Computed values

compound	space group	case	functional	result
Ta2HfC3	#10	-	r2SCAN	density of states within about 0.4 eV of the Fermi energy 0.266 states/eV per atom
ZrW3Se8	#25	uniaxial [001] strain of -0.5%	PBE+D3(BJ)	density of states within about 0.4 eV of the Fermi energy 0.320 states/eV per atom; strain energy E_s 0.309 meV per atom; axial stress under uniaxial loading (tensile positive) -0.822 GPa
Al4HfZrC5	R3m	+0.75% biaxial strain in the (0001) plane	PBEsol	density of states within about 0.4 eV of the Fermi energy 0.167 states/eV per atom; strain energy E_s 1.945 meV per atom; mean biaxial stress (tension positive) 3.510 GPa
WTiO4	#7	-	PBEsol	density of states within about 0.4 eV of the Fermi energy 0.492 states/eV per atom